DFT results

## P2O2S in P-3m1
r2SCAN results
crystallographic density Dx: 2.656 g/cm3
nearest-neighbor distance averaged over all atoms: 1.726 Å
unit-cell parameter a: 4.517 Å
unit-cell parameter c: 4.459 Å
⟨dNN⟩ (P site, 4-fold coordination): 2.449 Å

## SnAlMn in Pnma
r2SCAN results
crystallographic density Dx: 7.268 g/cm3
nearest-neighbor distance averaged over all atoms: 2.611 Å
unit-cell parameter a: 6.534 Å
unit cell dimension b: 3.252 Å
unit-cell parameter c: 8.630 Å
⟨dNN⟩ (Sn site, 14-fold coordination): 2.923 Å

## SnIn2O5 in Cmcm
r2SCAN results
crystallographic density Dx: 6.286 g/cm3
nearest-neighbor distance averaged over all atoms: 2.066 Å
unit-cell parameter a: 4.019 Å
unit cell dimension b: 10.73 Å
unit-cell parameter c: 10.50 Å
⟨dNN⟩ (Sn site, 6-fold coordination): 2.081 Å

## MoNbGe4 in C2/m
r2SCAN results
crystallographic density Dx: 8.482 g/cm3
nearest-neighbor distance averaged over all atoms: 2.718 Å
unit-cell parameter a: 8.998 Å
unit cell dimension b: 3.346 Å
unit-cell parameter c: 6.717 Å
∠(a, c) of the conventional cell: 111.8 °

## Al2GaAs3 in C222
r2SCAN results
crystallographic density Dx: 4.221 g/cm3
nearest-neighbor distance averaged over all atoms: 2.456 Å
unit-cell parameter a: 5.676 Å
unit cell dimension b: 17.03 Å
unit-cell parameter c: 5.673 Å
⟨dNN⟩ (As site, 4-fold coordination): 2.457 Å

## WTa5 in Cmmm
r2SCAN results
crystallographic density Dx: 17.08 g/cm3
nearest-neighbor distance averaged over all atoms: 2.810 Å
unit-cell parameter a: 4.635 Å
unit cell dimension b: 13.99 Å
unit-cell parameter c: 3.265 Å
average bond length from Ta to its 8 closest atoms: 2.847 Å

## InGa2Bi3 in I-4m2
r2SCAN results
crystallographic density Dx: 7.136 g/cm3
nearest-neighbor distance averaged over all atoms: 2.789 Å
unit-cell parameter a: 4.582 Å
unit-cell parameter c: 19.53 Å
⟨dNN⟩ (Bi site, 4-fold coordination): 2.812 Å

## CuAu2PSe4 in I-4
r2SCAN results
crystallographic density Dx: 7.265 g/cm3
nearest-neighbor distance averaged over all atoms: 2.377 Å
unit-cell parameter a: 5.827 Å
unit-cell parameter c: 10.83 Å
average bond length from Au to its 4 closest atoms: 2.607 Å

## NbRu2In in I4/mmm
r2SCAN results
crystallographic density Dx: 10.68 g/cm3
nearest-neighbor distance averaged over all atoms: 2.745 Å
average bond length from In to its 8 closest atoms: 2.745 Å

## PtGe in Imm2
r2SCAN results
crystallographic density Dx: 11.67 g/cm3
nearest-neighbor distance averaged over all atoms: 2.429 Å
unit-cell parameter a: 2.873 Å
unit cell dimension b: 13.08 Å
unit-cell parameter c: 8.111 Å
⟨dNN⟩ (Pt site, 4-fold coordination): 2.502 Å

## Zn3La2Sr in P4/mmm
r2SCAN results
crystallographic density Dx: 5.673 g/cm3
nearest-neighbor distance averaged over all atoms: 3.256 Å
unit-cell parameter a: 3.804 Å
unit-cell parameter c: 11.36 Å
⟨dNN⟩ (Sr site, 8-fold coordination): 3.405 Å

## RbGaPH in P3m1
r2SCAN results
crystallographic density Dx: 3.642 g/cm3
nearest-neighbor distance averaged over all atoms: 2.082 Å
unit-cell parameter a: 3.958 Å
unit-cell parameter c: 6.292 Å
⟨dNN⟩ (Rb site, 3-fold coordination): 2.665 Å

## PtCoGe in F-43m
r2SCAN results
crystallographic density Dx: 12.29 g/cm3
nearest-neighbor distance averaged over all atoms: 2.429 Å
unit-cell parameter a: 5.610 Å
⟨dNN⟩ (Co site, 4-fold coordination): 2.429 Å

## Ni6NbSi in P-6m2
r2SCAN results
crystallographic density Dx: 8.732 g/cm3
nearest-neighbor distance averaged over all atoms: 2.476 Å
unit-cell parameter a: 5.030 Å
unit-cell parameter c: 4.107 Å
⟨dNN⟩ (Si site, 12-fold coordination): 2.512 Å

## ordered CsGeTe0.5Se0.5S2 in P1
r2SCAN results
crystallographic density Dx: 3.472 g/cm3
nearest-neighbor distance averaged over all atoms: 2.495 Å
unit-cell parameter a: 7.145 Å
unit cell dimension b: 7.377 Å
unit-cell parameter c: 7.531 Å
average Te nearest-neighbor distance: 2.477 Å

## Hf4Nb4NiPd3 in I4mm
r2SCAN results
crystallographic density Dx: 11.39 g/cm3
nearest-neighbor distance averaged over all atoms: 2.732 Å
unit-cell parameter a: 4.805 Å
unit-cell parameter c: 18.49 Å
average bond length from Pd to its 14 closest atoms: 3.006 Å
average bond length from Ni to its 14 closest atoms: 2.996 Å

## Ni7Mn in Fm-3m, (001) plane strained biaxially by -0.75%
r2SCAN results
crystallographic density Dx: 8.982 g/cm3
nearest-neighbor distance averaged over all atoms: 2.465 Å
smallest first-neighbour distance of manganese: 2.465 Å
longest Mn bond length in the first coordination shell: 2.485 Å
out-of-plane strain ε⊥ for the (001) orientation: 0.857 %

## Al2HgTe4 in P-42m
r2SCAN results
crystallographic density Dx: 5.523 g/cm3
nearest-neighbor distance averaged over all atoms: 2.679 Å
unit-cell parameter a: 5.998 Å
unit-cell parameter c: 6.392 Å
⟨dNN⟩ (Hg site, 4-fold coordination): 2.831 Å
lab value: a = 6, c = 6.05 Å; Al2HgTe4 (I-4): density = 5.7 g/cm³

## GaCuBa in P-6m2
r2SCAN results
crystallographic density Dx: 5.602 g/cm3
nearest-neighbor distance averaged over all atoms: 2.851 Å
unit-cell parameter a: 4.381 Å
unit-cell parameter c: 4.826 Å
⟨dNN⟩ (Cu site, 3-fold coordination): 2.529 Å

## Ga3N2Sb in Cm
r2SCAN results
crystallographic density Dx: 6.107 g/cm3
nearest-neighbor distance averaged over all atoms: 2.042 Å
unit-cell parameter a: 17.38 Å
unit cell dimension b: 3.188 Å
unit-cell parameter c: 7.092 Å
∠(a, c) of the conventional cell: 96.56 °

## CuSc6P2 in P-62m
r2SCAN results
crystallographic density Dx: 3.795 g/cm3
nearest-neighbor distance averaged over all atoms: 2.753 Å
unit-cell parameter a: 7.216 Å
unit-cell parameter c: 3.835 Å
⟨dNN⟩ (Cu site, 9-fold coordination): 2.763 Å

## Ni2Mo3 in C2/m
PBEsol results
crystallographic density Dx: 10.15 g/cm3
nearest-neighbor distance averaged over all atoms: 2.523 Å
unit-cell parameter a: 12.41 Å
unit cell dimension b: 4.229 Å
unit-cell parameter c: 2.577 Å
∠(a, c) of the conventional cell: 101.4 °

## Ni3Mo2NbTi6 in Cmmm
r2SCAN results
crystallographic density Dx: 6.987 g/cm3
nearest-neighbor distance averaged over all atoms: 2.650 Å
unit-cell parameter a: 4.411 Å
unit cell dimension b: 13.24 Å
unit-cell parameter c: 6.089 Å
average bond length from Nb to its 14 closest atoms: 2.876 Å

## In2SSe2 in I4_1md
r2SCAN results
crystallographic density Dx: 4.099 g/cm3
nearest-neighbor distance averaged over all atoms: 2.491 Å
unit-cell parameter a: 7.483 Å
unit-cell parameter c: 12.14 Å
⟨dNN⟩ (In site, 4-fold coordination): 2.585 Å